First-principles data

gaseous P(SiMe3)Cl2⁺, doublet, cation of: dichloro(trimethylsilyl)phosphine / ωB97X-D3(BJ) / d(P–Si) 2.388 angstrom / centre-to-ligand P–Cl distance 1.971 angstrom / angle between two P–Cl bonds 107 ° / angle between the P–Cl and P–Si bonds 110 °